According to HSE06+D3(BJ), VZrS₃Te [P3m1, No. 156] has a mean density of states in a window of roughly ±0.2 eV centred on E_F of 0.156 states/eV per atom, a spin polarisation of the electronic states near the Fermi level of 41.79 %, a G_H of 25.71 GPa, an E_Hill of 64.13 GPa, an elastic stiffness constant C11 of 116.4 GPa and an elastic stiffness constant C12 of 41.68 GPa. According to TM, CsLaSTe [R3m, No. 160] has a calculated E_gap of 1.54 eV.